We ran r²SCAN+U on Sr3Ni2O5 in Immm and found that its shear modulus is 76 GPa and its Young's modulus is 189 GPa.

We ran r²SCAN+D4 on Bi1 Ge1 Te3 in No. 162 and found that its shear modulus is 12 GPa and its Young's modulus is 30 GPa.

We ran r²SCAN+rVV10 on Nb1 Ta3 in No. 225 and found that its shear modulus is 60 GPa and its Young's modulus is 164 GPa.

When Mn1 O9 Sr3 Ti2 in No. 164 is calculated with r²SCAN+U, the shear modulus is 124 GPa and the Young's modulus is 305 GPa.

When Ho3Ni6Al2 in Im-3m is calculated with DFT (r2SCAN), the shear modulus is 59 GPa and the Young's modulus is 150 GPa.

When ThMnAl in Imma is calculated with DFT (r2SCAN), the shear modulus is 51 GPa and the Young's modulus is 123 GPa.

We ran DFT (r2SCAN) on TiMnGa2 in P4/mmm and found that its shear modulus is 73 GPa and its Young's modulus is 178 GPa.

We ran DFT (r2SCAN) on Ta3C in R-3m and found that its shear modulus is 53 GPa and its Young's modulus is 147 GPa.

We ran DFT (r2SCAN) on Sr2Pd4Sn3 in Cmce and found that its shear modulus is 28 GPa and its Young's modulus is 76 GPa.

When Ga1 La1 O4 Sr1 in No. 19 is calculated with DFT (r2SCAN), the shear modulus is 41 GPa and the Young's modulus is 109 GPa.

We ran DFT (r2SCAN) on Cu1 Nb1 Si1 in No. 62 and found that its shear modulus is 104 GPa and its Young's modulus is 266 GPa.

We ran r²SCAN+rVV10 on anti-Th3P4-type Nd₄Sb₃ and found that its shear modulus is 33 GPa and its Young's modulus is 86 GPa.